| compound | space group | system | theory | remark | result |
|---|---|---|---|---|---|
| TiSi | Pnma | O trapped at a vacancy of Ti, O next to 1 Si and 2 Ti | DFT (r2SCAN) | - | closest O-Si contact 1.77 Å; closest O-Ti contact 2.05 Å; distance from O to the nearest ideal Ti lattice site (vacant) 1.63 Å |
| C54 TiSi2(001) / 15.4 O atoms per nm² / bcc Mo(110) junction | - | named from the bottom of the stack upward, surface meshes matched 4:11, strained up to 2% to fit, 13° angle between close-packed rows of adjacent crystals, a and c taken as the shortest and longest axes | DFT (r2SCAN) | an idealized interface; a lower structure may exist | min. O-Si interatomic distance, d_min 1.60 Å; min. O-Ti interatomic distance, d_min 1.80 Å; min. O-Mo interatomic distance, d_min 2.22 Å |